Relaxed structures from a DFT study of ZrCp(NMe2)3 adsorbed on GaN(0001), with NH2 on three in four of the top Ga atoms and NH3 on the rest

They can include metastable forms and reference structures, such as a clean host or a free molecule. Learned potentials proposed many of the starting structures, and made any amorphous part.

A slab (C11Ga48H59N63Zr), relaxed in r2SCAN+rVV10 with the first 57 atoms held:
182
Lattice="11.0056 0 0 -5.5028 9.5311 0 0 0 36" pbc="T T F"
H 1.828 0.011 5
H -0.904 1.588 5
H 1.828 3.165 5
H 7.331 3.188 5
H 4.598 4.766 5
H 7.33 6.342 5
H 1.827 6.365 5
H -0.904 7.942 5
H 1.828 9.52 5
N 7.339 0.003 6.02
N 4.586 1.588 5.954
N 10.085 1.588 6.02
N 1.836 3.18 6.02
N 7.339 3.174 6.02
N -0.917 4.766 5.954
N 4.582 4.766 6.02
N -3.667 6.357 6.02
N 1.836 6.351 6.02
N -0.921 7.942 6.02
N 4.586 7.943 5.954
N -3.667 9.528 6.02
Ga 3.708 0.068 6.603
Ga 0.917 1.588 6.64
Ga 6.341 1.589 6.604
Ga 3.708 3.109 6.603
Ga -1.795 3.245 6.604
Ga 0.839 4.766 6.603
Ga 6.42 4.766 6.64
Ga -1.795 6.286 6.603
Ga 3.708 6.422 6.603
Ga 0.917 7.943 6.64
Ga 6.342 7.943 6.603
Ga 3.708 9.463 6.604
N 3.668 0 8.56
N 9.171 0 8.56
N 0.917 1.589 8.56
N 6.42 1.589 8.56
N -1.834 3.177 8.56
N 3.668 3.177 8.56
N 0.917 4.766 8.56
N 6.42 4.766 8.56
N -1.834 6.354 8.56
N 3.668 6.354 8.56
N -4.586 7.943 8.56
N 0.917 7.943 8.56
Ga 1.834 0 9.198
Ga 7.337 0 9.198
Ga -0.917 1.589 9.198
Ga 4.586 1.589 9.198
Ga 1.834 3.177 9.198
Ga 7.337 3.177 9.198
Ga -0.917 4.766 9.198
Ga 4.586 4.766 9.198
Ga -3.668 6.354 9.198
Ga 1.834 6.354 9.198
Ga -0.917 7.943 9.198
Ga 4.586 7.943 9.198
N 1.835 0.003 11.144
N -0.912 1.586 11.138
N 4.586 1.586 11.146
N 1.829 3.172 11.136
N 7.337 3.183 11.137
N -0.919 4.766 11.146
N 4.592 4.766 11.136
N 1.831 6.36 11.137
N 7.334 6.355 11.143
N -0.915 7.94 11.144
N 4.588 7.944 11.146
N 1.83 9.528 11.138
Ga 9.164 0.004 11.783
Ga 0.917 1.587 11.805
Ga 6.428 1.593 11.781
Ga 3.664 3.182 11.773
Ga 9.171 3.17 11.781
Ga 0.923 4.767 11.777
Ga 6.422 4.767 11.803
Ga -1.84 6.356 11.79
Ga 3.666 6.35 11.776
Ga -4.581 7.947 11.793
Ga 0.916 7.944 11.804
Ga -1.834 9.525 11.792
N 9.156 0.003 13.725
N 0.918 1.585 13.745
N 6.433 1.599 13.722
N 3.66 3.185 13.709
N 9.174 3.163 13.722
N 0.926 4.768 13.716
N 6.424 4.768 13.741
N -1.845 6.349 13.742
N 3.664 6.347 13.714
N 0.915 7.944 13.743
N -4.582 7.954 13.747
N -1.827 9.524 13.746
Ga 4.591 1.603 14.278
Ga -0.91 4.755 14.287
Ga 4.574 7.94 14.289
Ga 1.845 0.012 14.413
Ga 7.322 0.002 14.399
Ga 10.092 1.577 14.394
Ga 1.831 3.181 14.391
Ga 7.346 3.189 14.399
Ga 4.585 4.761 14.381
Ga 1.837 6.356 14.394
Ga 7.322 6.358 14.409
Ga -0.912 7.925 14.403
N 7.18 0.072 16.317
N 1.958 0.171 16.317
N 10.091 1.433 16.309
N 4.646 1.706 16.265
N 1.738 3.186 16.307
N 7.473 3.281 16.314
N -0.86 4.674 16.281
N 4.622 4.675 16.293
N 1.901 6.433 16.308
N 7.125 6.394 16.307
N -0.848 7.728 16.302
N 4.46 7.957 16.28
H 4.693 2.711 16.525
H 3.567 7.494 16.541
H 5.485 1.192 16.58
H 3.794 1.292 16.648
H 1.859 2.2 16.561
H -0.016 4.135 16.552
H -1.725 4.205 16.596
H 5.406 5.279 16.557
H -0.794 5.63 16.643
H 0.998 6.822 16.59
H 4.472 8.948 16.575
H 8.034 0.467 16.7
H -0.077 1.883 16.669
H 9.341 2.005 16.691
H 7.362 2.353 16.713
H 2.56 3.633 16.704
H 6.666 3.786 16.672
H 3.815 5.157 16.678
H 1.881 5.496 16.702
H -3.681 7.288 16.74
H 5.24 7.44 16.693
H -1.752 7.539 16.719
H 1.673 8.655 16.684
H 1.077 0.095 16.814
H 7.623 5.679 16.826
H -0.439 8.513 16.797
H -2.893 9.069 16.765
H 4.586 0.036 18.538
H 3.877 6.248 18.592
H 1.105 1.652 18.699
H 6.024 5.193 18.663
H 9.793 0.333 18.802
H 3.275 1.097 19.076
H -0.969 7.196 19.071
C 3.917 0.27 19.38
C 4.093 6.752 19.544
H 3.557 7.701 19.545
C 0.622 1.291 19.596
C 6.209 5.675 19.632
C 10.401 0.597 19.654
H 7.292 5.802 19.728
N 5.512 6.947 19.74
N -2.358 8.644 19.778
C -1.453 7.525 20.003
H 4.571 0.623 20.194
H 3.661 6.118 20.336
H 5.891 4.971 20.417
H -1.973 6.671 20.442
Zr -4.317 8.47 20.507
H -0.648 7.802 20.703
C 1.106 1.438 20.92
C 10.122 0.312 21.013
H 2.03 1.918 21.209
H 3.76 9.307 21.389
C 0.171 0.839 21.797
N -3.89 7.588 22.326
H 5.448 6.325 22.433
H -2.194 8.798 22.593
H 0.254 0.781 22.872
C 6.23 6.73 23.079
C -2.85 8.139 23.169
H 6.776 5.884 23.524
H -2.224 7.345 23.603
H 5.741 7.265 23.91
H -3.261 8.721 24.01

A slab (C11Ga48H59N63Zr), relaxed in r2SCAN+rVV10 with the first 57 atoms held:
182
Lattice="11.0056 0 0 -5.5028 9.5311 0 0 0 36" pbc="T T F"
H 1.828 0.011 5
H -0.904 1.588 5
H 1.828 3.165 5
H 7.331 3.188 5
H 4.598 4.766 5
H 7.33 6.342 5
H 1.827 6.365 5
H -0.904 7.942 5
H 1.828 9.52 5
N 7.339 0.003 6.02
N 4.586 1.588 5.954
N 10.085 1.588 6.02
N 1.836 3.18 6.02
N 7.339 3.174 6.02
N -0.917 4.766 5.954
N 4.582 4.766 6.02
N -3.667 6.357 6.02
N 1.836 6.351 6.02
N -0.921 7.942 6.02
N 4.586 7.943 5.954
N -3.667 9.528 6.02
Ga 3.708 0.068 6.603
Ga 0.917 1.588 6.64
Ga 6.341 1.589 6.604
Ga 3.708 3.109 6.603
Ga -1.795 3.245 6.604
Ga 0.839 4.766 6.603
Ga 6.42 4.766 6.64
Ga -1.795 6.286 6.603
Ga 3.708 6.422 6.603
Ga 0.917 7.943 6.64
Ga 6.342 7.943 6.603
Ga 3.708 9.463 6.604
N 3.668 0 8.56
N 9.171 0 8.56
N 0.917 1.589 8.56
N 6.42 1.589 8.56
N -1.834 3.177 8.56
N 3.668 3.177 8.56
N 0.917 4.766 8.56
N 6.42 4.766 8.56
N -1.834 6.354 8.56
N 3.668 6.354 8.56
N -4.586 7.943 8.56
N 0.917 7.943 8.56
Ga 1.834 0 9.198
Ga 7.337 0 9.198
Ga -0.917 1.589 9.198
Ga 4.586 1.589 9.198
Ga 1.834 3.177 9.198
Ga 7.337 3.177 9.198
Ga -0.917 4.766 9.198
Ga 4.586 4.766 9.198
Ga -3.668 6.354 9.198
Ga 1.834 6.354 9.198
Ga -0.917 7.943 9.198
Ga 4.586 7.943 9.198
N 1.837 0.003 11.144
N -0.911 1.587 11.136
N 4.586 1.587 11.146
N 1.831 3.173 11.137
N 7.338 3.184 11.137
N -0.919 4.768 11.146
N 4.592 4.765 11.136
N 1.832 6.361 11.136
N 7.335 6.354 11.145
N -0.915 7.94 11.144
N 4.588 7.943 11.146
N 1.829 9.528 11.138
Ga 9.166 0.005 11.777
Ga 0.917 1.587 11.803
Ga 6.427 1.594 11.78
Ga 3.666 3.182 11.777
Ga 9.172 3.17 11.782
Ga 0.923 4.768 11.776
Ga 6.421 4.767 11.804
Ga 3.667 6.348 11.778
Ga -1.839 6.357 11.794
Ga -4.58 7.947 11.792
Ga 0.916 7.943 11.803
Ga -1.833 9.526 11.793
N 9.16 0.007 13.716
N 0.919 1.585 13.742
N 6.432 1.603 13.72
N 3.666 3.184 13.716
N 9.177 3.163 13.723
N 0.926 4.77 13.714
N 6.421 4.769 13.743
N 3.665 6.343 13.717
N -1.843 6.353 13.749
N 0.914 7.943 13.743
N -4.583 7.956 13.745
N -1.824 9.524 13.747
Ga 4.594 1.6 14.289
Ga -0.908 4.756 14.288
Ga 4.571 7.943 14.28
Ga 1.848 0.014 14.411
Ga 7.327 0.004 14.383
Ga 10.095 1.576 14.397
Ga 1.832 3.181 14.383
Ga 7.347 3.191 14.396
Ga 4.586 4.761 14.397
Ga 1.837 6.356 14.395
Ga 7.32 6.357 14.404
Ga -0.909 7.93 14.415
N 7.208 0.071 16.293
N 1.969 0.176 16.311
N 10.112 1.424 16.315
N 4.657 1.69 16.281
N 1.728 3.182 16.292
N 7.482 3.279 16.31
N -0.856 4.67 16.281
N 4.617 4.665 16.315
N 1.896 6.436 16.309
N 7.115 6.407 16.306
N -0.848 7.743 16.319
N 4.463 7.932 16.268
H 1.874 2.2 16.547
H 4.701 2.696 16.538
H -0.013 4.125 16.545
H 3.569 7.473 16.534
H 5.497 1.183 16.601
H -1.724 4.2 16.592
H 5.408 5.25 16.597
H 0.993 6.829 16.59
H 5.249 7.386 16.63
H 1.668 8.65 16.647
H 4.5 8.91 16.595
H 8.082 0.425 16.674
H 3.808 1.278 16.674
H -0.06 1.897 16.656
H 9.355 1.98 16.706
H 7.385 2.342 16.692
H 2.53 3.654 16.701
H 6.671 3.766 16.683
H 3.817 5.158 16.703
H 1.879 5.505 16.715
H -0.785 5.62 16.655
H -3.644 7.306 16.702
H -1.746 7.507 16.724
H 1.092 0.115 16.815
H 7.612 5.69 16.823
H -0.483 8.537 16.836
H -2.878 9.082 16.764
H 6.143 7.95 18.54
H 6.946 1.343 18.579
H 1.347 2.151 18.711
H 1.02 8.55 18.73
H 3.798 3.22 18.753
H 0.492 0.079 19.142
H -2.903 6.599 19.13
C -4.703 8.6 19.414
C 6.405 1.53 19.516
H 5.953 2.52 19.456
C 1.934 2.341 19.596
C 3.225 2.91 19.616
C 0.525 8.723 19.695
N 5.41 0.507 19.753
H -0.212 7.926 19.827
N -3.326 8.556 19.855
C -2.939 7.171 20.071
H 5.615 8.233 20.194
H 7.161 1.55 20.319
Zr 3.491 0.505 20.537
H 1.287 8.598 20.481
H -1.961 7.1 20.552
H -3.657 6.658 20.73
C 1.548 2.08 20.934
C 3.641 3.001 20.967
H 0.615 1.637 21.25
H 4.59 3.38 21.316
C 2.601 2.495 21.783
H 5.958 0.303 22.445
N -1.544 9.209 22.373
H -3.51 8.538 22.678
H 2.616 2.425 22.86
C -0.323 9.451 23.108
C -2.587 8.706 23.24
H 0.053 8.527 23.574
H -2.297 7.75 23.701
H 5.036 0.65 23.922
H -2.815 9.403 24.064

A slab (C11Ga48H59N63Zr), relaxed in r2SCAN+rVV10 with the first 57 atoms held:
182
Lattice="11.0056 0 0 -5.5028 9.5311 0 0 0 36" pbc="T T F"
H 1.828 0.011 5
H -0.904 1.588 5
H 1.828 3.165 5
H 7.331 3.188 5
H 4.598 4.766 5
H 7.33 6.342 5
H 1.827 6.365 5
H -0.904 7.942 5
H 1.828 9.52 5
N 7.339 0.003 6.02
N 4.586 1.588 5.954
N 10.085 1.588 6.02
N 1.836 3.18 6.02
N 7.339 3.174 6.02
N -0.917 4.766 5.954
N 4.582 4.766 6.02
N -3.667 6.357 6.02
N 1.836 6.351 6.02
N -0.921 7.942 6.02
N 4.586 7.943 5.954
N -3.667 9.528 6.02
Ga 3.708 0.068 6.603
Ga 0.917 1.588 6.64
Ga 6.341 1.589 6.604
Ga 3.708 3.109 6.603
Ga -1.795 3.245 6.604
Ga 0.839 4.766 6.603
Ga 6.42 4.766 6.64
Ga -1.795 6.286 6.603
Ga 3.708 6.422 6.603
Ga 0.917 7.943 6.64
Ga 6.342 7.943 6.603
Ga 3.708 9.463 6.604
N 3.668 0 8.56
N 9.171 0 8.56
N 0.917 1.589 8.56
N 6.42 1.589 8.56
N -1.834 3.177 8.56
N 3.668 3.177 8.56
N 0.917 4.766 8.56
N 6.42 4.766 8.56
N -1.834 6.354 8.56
N 3.668 6.354 8.56
N -4.586 7.943 8.56
N 0.917 7.943 8.56
Ga 1.834 0 9.198
Ga 7.337 0 9.198
Ga -0.917 1.589 9.198
Ga 4.586 1.589 9.198
Ga 1.834 3.177 9.198
Ga 7.337 3.177 9.198
Ga -0.917 4.766 9.198
Ga 4.586 4.766 9.198
Ga -3.668 6.354 9.198
Ga 1.834 6.354 9.198
Ga -0.917 7.943 9.198
Ga 4.586 7.943 9.198
N 1.835 0.002 11.143
N -0.912 1.585 11.137
N 4.587 1.587 11.145
N 1.83 3.171 11.137
N 7.337 3.183 11.138
N -0.918 4.766 11.145
N 4.592 4.765 11.136
N 1.833 6.36 11.136
N 7.334 6.354 11.144
N -0.915 7.94 11.145
N 4.588 7.944 11.147
N 1.83 9.529 11.137
Ga 9.164 0.004 11.783
Ga 0.917 1.585 11.804
Ga 6.427 1.593 11.782
Ga 3.666 3.182 11.776
Ga 9.173 3.169 11.78
Ga 0.924 4.767 11.776
Ga 6.421 4.766 11.803
Ga 3.667 6.349 11.778
Ga -1.839 6.355 11.791
Ga -4.581 7.947 11.793
Ga 0.918 7.944 11.802
Ga -1.834 9.527 11.791
N 9.155 0.004 13.725
N 0.917 1.581 13.742
N 6.431 1.599 13.724
N 3.665 3.185 13.713
N 9.178 3.162 13.721
N 0.928 4.768 13.714
N 6.421 4.768 13.742
N -1.844 6.35 13.744
N 3.666 6.344 13.717
N 0.919 7.945 13.741
N -4.583 7.953 13.748
N -1.827 9.527 13.744
Ga 4.59 1.601 14.289
Ga -0.907 4.754 14.286
Ga 4.571 7.941 14.287
Ga 1.846 0.012 14.414
Ga 7.323 0.003 14.401
Ga 10.093 1.575 14.398
Ga 1.832 3.175 14.384
Ga 7.348 3.189 14.393
Ga 4.585 4.761 14.393
Ga 1.838 6.355 14.394
Ga 7.321 6.355 14.406
Ga -0.908 7.931 14.396
N 7.199 0.092 16.318
N 1.977 0.161 16.317
N 10.104 1.419 16.314
N 4.647 1.698 16.281
N 1.74 3.189 16.291
N 7.494 3.284 16.303
N -0.847 4.661 16.279
N 4.625 4.677 16.31
N 1.902 6.436 16.308
N 7.117 6.405 16.309
N -0.862 7.734 16.292
N 4.462 7.941 16.28
H 4.692 2.704 16.536
H -0.001 4.114 16.536
H 3.567 7.483 16.541
H 5.492 1.192 16.595
H 1.855 2.214 16.582
H -1.714 4.191 16.592
H 5.414 5.274 16.575
H 1.002 6.838 16.585
H -1.766 7.446 16.647
H 4.493 8.926 16.591
H 8.091 0.417 16.685
H 3.799 1.289 16.681
H -0.058 1.863 16.668
H 9.359 1.987 16.709
H 7.386 2.353 16.695
H 2.56 3.641 16.684
H 6.697 3.792 16.675
H 3.822 5.163 16.7
H 1.873 5.501 16.705
H -0.772 5.608 16.657
H -3.672 7.314 16.702
H 5.247 7.402 16.654
H 1.612 8.684 16.696
H -2.85 9.07 16.744
H 1.111 0.094 16.84
H 7.624 5.704 16.839
H -0.568 8.536 16.84
H 6.807 1.303 18.647
H 5.452 3.625 18.6
H 1.735 4.118 18.681
H -2.355 7.448 18.738
H -0.027 7.366 18.732
H 0.748 1.91 18.88
H 3.371 4.413 19.286
H 0.95 8.656 19.438
C 6.471 1.863 19.51
C 5.757 3.081 19.485
C 2.417 3.943 19.524
C -2.325 8.093 19.632
C 0.042 8.069 19.575
H -3.236 8.697 19.624
N -1.131 8.918 19.653
N 2.573 2.525 19.779
C 1.261 1.901 19.853
H 1.331 0.863 20.191
Zr 4.141 1.326 20.428
H 1.986 4.462 20.395
H -2.381 7.422 20.505
H 0.167 7.457 20.485
H 0.612 2.423 20.572
C 5.471 3.447 20.823
C 6.626 1.474 20.863
H 4.922 4.321 21.14
H 7.117 0.58 21.217
C 6.011 2.456 21.676
N 3.363 0.788 22.269
H -1.055 8.527 22.383
H 2.241 2.54 22.537
H 5.954 2.445 22.754
C -1.605 9.213 23.032
C 2.633 1.703 23.119
H -2.406 8.64 23.524
H 1.783 1.203 23.608
H 4.584 0.019 23.827
H 3.265 2.117 23.923

A slab (C11Ga48H59N63Zr), relaxed in r2SCAN+rVV10 with the first 57 atoms held:
182
Lattice="11.0056 0 0 -5.5028 9.5311 0 0 0 36" pbc="T T F"
H 1.828 0.011 5
H -0.904 1.588 5
H 1.828 3.165 5
H 7.331 3.188 5
H 4.598 4.766 5
H 7.33 6.342 5
H 1.827 6.365 5
H -0.904 7.942 5
H 1.828 9.52 5
N 7.339 0.003 6.02
N 4.586 1.588 5.954
N 10.085 1.588 6.02
N 1.836 3.18 6.02
N 7.339 3.174 6.02
N -0.917 4.766 5.954
N 4.582 4.766 6.02
N -3.667 6.357 6.02
N 1.836 6.351 6.02
N -0.921 7.942 6.02
N 4.586 7.943 5.954
N -3.667 9.528 6.02
Ga 3.708 0.068 6.603
Ga 0.917 1.588 6.64
Ga 6.341 1.589 6.604
Ga 3.708 3.109 6.603
Ga -1.795 3.245 6.604
Ga 0.839 4.766 6.603
Ga 6.42 4.766 6.64
Ga -1.795 6.286 6.603
Ga 3.708 6.422 6.603
Ga 0.917 7.943 6.64
Ga 6.342 7.943 6.603
Ga 3.708 9.463 6.604
N 3.668 0 8.56
N 9.171 0 8.56
N 0.917 1.589 8.56
N 6.42 1.589 8.56
N -1.834 3.177 8.56
N 3.668 3.177 8.56
N 0.917 4.766 8.56
N 6.42 4.766 8.56
N -1.834 6.354 8.56
N 3.668 6.354 8.56
N -4.586 7.943 8.56
N 0.917 7.943 8.56
Ga 1.834 0 9.198
Ga 7.337 0 9.198
Ga -0.917 1.589 9.198
Ga 4.586 1.589 9.198
Ga 1.834 3.177 9.198
Ga 7.337 3.177 9.198
Ga -0.917 4.766 9.198
Ga 4.586 4.766 9.198
Ga -3.668 6.354 9.198
Ga 1.834 6.354 9.198
Ga -0.917 7.943 9.198
Ga 4.586 7.943 9.198
N 1.835 0.003 11.145
N -0.911 1.585 11.137
N 4.586 1.587 11.146
N 1.83 3.172 11.137
N 7.337 3.183 11.137
N -0.919 4.767 11.146
N 4.593 4.764 11.136
N 1.832 6.359 11.136
N 7.334 6.354 11.145
N -0.916 7.94 11.145
N 4.589 7.944 11.146
N 1.829 9.528 11.136
Ga 9.165 0.003 11.78
Ga 0.918 1.587 11.804
Ga 6.427 1.593 11.78
Ga 3.665 3.182 11.777
Ga 9.172 3.17 11.779
Ga 0.923 4.766 11.778
Ga 6.422 4.767 11.805
Ga 3.667 6.349 11.775
Ga -1.84 6.356 11.793
Ga -4.58 7.946 11.794
Ga 0.916 7.944 11.802
Ga -1.834 9.526 11.792
N 9.156 0.003 13.72
N 0.918 1.586 13.744
N 6.431 1.598 13.721
N 3.662 3.186 13.715
N 9.176 3.162 13.718
N 0.926 4.766 13.716
N 6.423 4.767 13.744
N 3.667 6.345 13.712
N -1.845 6.35 13.747
N 0.915 7.943 13.74
N -1.827 9.526 13.746
N -4.582 7.952 13.75
Ga 4.591 1.603 14.284
Ga -0.91 4.754 14.289
Ga 4.571 7.941 14.286
Ga 1.843 0.014 14.41
Ga 7.323 0.001 14.396
Ga 10.091 1.576 14.391
Ga 1.831 3.18 14.394
Ga 7.347 3.185 14.394
Ga 4.586 4.763 14.392
Ga 1.839 6.355 14.388
Ga 7.322 6.354 14.414
Ga -0.91 7.929 14.403
N 7.178 0.076 16.309
N 1.986 0.167 16.314
N 10.095 1.417 16.305
N 4.656 1.698 16.274
N 1.747 3.194 16.312
N 7.497 3.287 16.301
N -0.861 4.654 16.278
N 4.621 4.676 16.305
N 1.907 6.436 16.299
N 7.127 6.405 16.319
N -0.848 7.742 16.304
N 4.462 7.943 16.279
H 4.708 2.702 16.537
H -0.017 4.114 16.544
H 3.569 7.478 16.538
H 5.501 1.181 16.573
H 1.865 2.213 16.581
H -1.728 4.183 16.591
H 5.415 5.259 16.584
H 1.005 6.834 16.572
H 4.481 8.931 16.584
H 8.032 0.468 16.698
H 3.804 1.287 16.661
H -0.055 1.831 16.664
H 9.366 2.008 16.699
H 7.393 2.371 16.729
H 2.577 3.64 16.692
H 6.708 3.808 16.671
H 3.824 5.167 16.7
H 1.876 5.501 16.698
H -0.791 5.595 16.67
H -3.66 7.314 16.71
H 5.249 7.412 16.659
H -1.735 7.472 16.709
H 1.658 8.662 16.683
H -2.837 9.06 16.709
H 1.129 0.08 16.847
H 7.639 5.706 16.848
H -0.488 8.533 16.826
H 0.026 6.54 18.497
H 0.599 2.784 18.638
H 6.381 1.529 18.669
H 5.933 3.91 18.659
H 9.711 0.916 18.922
H 0.735 5.005 19.015
H -2.211 7.162 19.219
C 0.145 5.859 19.351
C 0.199 2.422 19.576
C -0.796 1.431 19.73
C 6.766 1.646 19.694
C 6.383 3.989 19.659
H 6.832 4.985 19.73
H 7.487 0.847 19.867
N 7.362 2.944 19.898
N -1.138 5.449 19.881
H 0.738 6.407 20.103
C -1.94 6.632 20.148
H 5.914 1.485 20.373
H 5.558 3.946 20.389
Zr -1.833 3.622 20.632
H -2.862 6.382 20.677
H -1.393 7.352 20.777
C 0.58 2.862 20.869
C 9.971 1.261 21.114
H 1.314 3.623 21.088
H 9.254 0.587 21.561
C -0.18 2.141 21.819
N 8.492 4.275 22.471
H 6.725 3.16 22.583
H -0.798 5.462 22.723
H -0.127 2.251 22.892
C 7.371 3.762 23.224
C -1.644 5.08 23.303
H 6.767 4.579 23.649
H -2.177 5.949 23.719
H 7.694 3.133 24.07
H -1.24 4.512 24.156

A slab (C11Ga48H59N63Zr), relaxed in r2SCAN+rVV10 with the first 57 atoms held:
182
Lattice="11.0056 0 0 -5.5028 9.5311 0 0 0 36" pbc="T T F"
H 1.828 0.011 5
H -0.904 1.588 5
H 1.828 3.165 5
H 7.331 3.188 5
H 4.598 4.766 5
H 7.33 6.342 5
H 1.827 6.365 5
H -0.904 7.942 5
H 1.828 9.52 5
N 7.339 0.003 6.02
N 4.586 1.588 5.954
N 10.085 1.588 6.02
N 1.836 3.18 6.02
N 7.339 3.174 6.02
N -0.917 4.766 5.954
N 4.582 4.766 6.02
N -3.667 6.357 6.02
N 1.836 6.351 6.02
N -0.921 7.942 6.02
N 4.586 7.943 5.954
N -3.667 9.528 6.02
Ga 3.708 0.068 6.603
Ga 0.917 1.588 6.64
Ga 6.341 1.589 6.604
Ga 3.708 3.109 6.603
Ga -1.795 3.245 6.604
Ga 0.839 4.766 6.603
Ga 6.42 4.766 6.64
Ga -1.795 6.286 6.603
Ga 3.708 6.422 6.603
Ga 0.917 7.943 6.64
Ga 6.342 7.943 6.603
Ga 3.708 9.463 6.604
N 3.668 0 8.56
N 9.171 0 8.56
N 0.917 1.589 8.56
N 6.42 1.589 8.56
N -1.834 3.177 8.56
N 3.668 3.177 8.56
N 0.917 4.766 8.56
N 6.42 4.766 8.56
N -1.834 6.354 8.56
N 3.668 6.354 8.56
N -4.586 7.943 8.56
N 0.917 7.943 8.56
Ga 1.834 0 9.198
Ga 7.337 0 9.198
Ga -0.917 1.589 9.198
Ga 4.586 1.589 9.198
Ga 1.834 3.177 9.198
Ga 7.337 3.177 9.198
Ga -0.917 4.766 9.198
Ga 4.586 4.766 9.198
Ga -3.668 6.354 9.198
Ga 1.834 6.354 9.198
Ga -0.917 7.943 9.198
Ga 4.586 7.943 9.198
N 1.835 0.003 11.144
N -0.912 1.586 11.138
N 4.586 1.587 11.146
N 1.83 3.172 11.136
N 7.337 3.184 11.137
N -0.919 4.767 11.146
N 4.592 4.765 11.137
N 1.832 6.36 11.136
N 7.333 6.355 11.145
N -0.916 7.94 11.143
N 4.588 7.944 11.146
N 1.83 9.529 11.137
Ga 9.165 0.004 11.782
Ga 0.917 1.588 11.804
Ga 6.428 1.593 11.779
Ga 3.664 3.183 11.777
Ga 9.171 3.17 11.78
Ga 0.923 4.767 11.776
Ga 6.421 4.766 11.806
Ga 3.667 6.349 11.776
Ga -1.841 6.356 11.791
Ga -4.582 7.947 11.795
Ga 0.916 7.944 11.801
Ga -1.834 9.526 11.79
N 9.157 0.004 13.723
N 0.919 1.587 13.743
N 6.433 1.601 13.719
N 3.66 3.185 13.716
N 9.175 3.163 13.72
N 0.926 4.768 13.714
N 6.421 4.767 13.745
N 3.666 6.346 13.713
N -1.847 6.351 13.744
N 0.914 7.944 13.738
N -4.584 7.955 13.75
N -1.827 9.524 13.743
Ga 4.592 1.601 14.278
Ga -0.91 4.756 14.284
Ga 4.571 7.941 14.293
Ga 1.845 0.016 14.408
Ga 7.322 0.003 14.394
Ga 10.094 1.577 14.394
Ga 1.829 3.181 14.395
Ga 7.347 3.187 14.397
Ga 4.582 4.763 14.394
Ga 1.839 6.357 14.386
Ga 7.32 6.356 14.41
Ga -0.911 7.927 14.402
N 7.17 0.06 16.308
N 1.987 0.175 16.312
N 10.111 1.425 16.306
N 4.653 1.69 16.266
N 1.72 3.205 16.31
N 7.484 3.274 16.311
N -0.861 4.661 16.275
N 4.65 4.656 16.3
N 7.125 6.401 16.314
N 1.895 6.461 16.295
N -0.847 7.736 16.305
N 4.465 7.939 16.282
H 4.714 2.697 16.521
H -0.011 4.119 16.529
H 5.489 1.166 16.578
H 3.791 1.289 16.642
H 1.85 2.232 16.599
H -1.725 4.185 16.586
H 5.43 5.26 16.573
H 0.968 6.805 16.561
H 3.569 7.489 16.554
H 1.686 8.633 16.65
H 4.497 8.924 16.592
H 8.017 0.458 16.705
H -0.064 1.884 16.669
H 9.351 1.975 16.698
H 7.375 2.345 16.709
H 2.526 3.675 16.711
H 6.674 3.775 16.667
H 1.944 5.541 16.72
H -0.792 5.607 16.658
H -3.662 7.304 16.716
H 5.243 7.401 16.669
H -1.738 7.485 16.714
H -2.86 9.05 16.718
H 1.116 0.108 16.828
H 3.855 5.085 16.765
H 7.627 5.692 16.837
H -0.479 8.534 16.811
H 9.372 0.221 18.548
H 3.684 2.812 18.587
H 5.651 4.123 18.702
H 0.841 7.594 18.67
H 0.831 4.918 18.756
H 5.891 8.455 19.051
H 2.31 9.237 19.204
C 3.367 9.35 19.44
H 2.251 3.225 19.539
C 3.341 3.212 19.551
C 0.842 5.582 19.609
C 0.85 6.993 19.566
C 5.336 4.48 19.692
N 3.887 4.527 19.794
H 5.782 5.468 19.838
N 3.958 8.098 19.865
C 5.391 8.277 20.018
H 8.965 0.593 20.22
H 3.666 2.494 20.322
H 5.773 3.808 20.447
H 5.857 7.408 20.486
Zr 3.132 6.305 20.55
H 5.617 9.145 20.658
C 0.906 7.472 20.898
C 0.892 5.186 20.967
H 0.939 8.509 21.199
H 0.915 4.17 21.335
C 0.927 6.355 21.765
N 4.082 6.234 22.386
H 4.305 4.152 22.484
H 3.937 8.309 22.664
H 0.975 6.386 22.843
C 4.36 5.028 23.134
C 4.154 7.403 23.236
H 5.366 5.059 23.581
H 5.157 7.516 23.675
H 3.648 4.88 23.964
H 3.441 7.352 24.075
